Computed values

substitutional Y on the Mo site in amorphous Mo2C, site-averaged; DFT-r2SCAN (remark: not checked against measurements; a learned potential made the glass; only 1 site gave a value; sites were chosen for an easy hop of the host's atom); impurity–vacancy binding energy with a neighboring V_Mo (positive values mean attraction) 0.86 eV; energy barrier for hopping into an adjacent Mo vacancy 0.56 eV; activation energy of the vacancy hop relative to that of Mo itself (difference in barriers minus vacancy binding) -1.05 eV